Task: estimate the HSE06 result for SnO(SO4) (Pnma).
Answer: ε_∞ 2.78, lowest optical phonon frequency ω_opt(Γ) -13 cm-1 and highest phonon frequency at Γ with the non-analytical term correction 1297 cm-1

Task: estimate the r2SCAN result for Ni2Se3 (P-31c).
Answer: spin polarization P of the electric current (P < 0 for minority spin) 2 %, smallest principal plasma frequency 2.25 eV, ω_p (maximum over directions) 3.02 eV, ρ_0λ 28.4 10⁻¹⁶ Ω m², resistivity times electron mean free path along the axis where the product is smallest 21.2 10⁻¹⁶ Ω m² and resistivity times electron mean free path along the axis where the product is largest 34.2 10⁻¹⁶ Ω m²

Q: What does r2SCAN give for ordered NiIn0.2Al0.8 (P4/mmm)?
A: The mass per unit volume is 6.91 g/cm3, the decomposition energy ΔE_d (compound minus competing phases) is 28 meV/atom, the crystal binding energy relative to isolated atoms is 4.56 eV/atom and the total DOS at the Fermi energy is 0.42 per eV per atom.

Q: What does r2SCAN give for Dy3P2Se (P-3m1)?
A: The shear modulus G is 62 GPa and the modulus of elasticity is 151 GPa.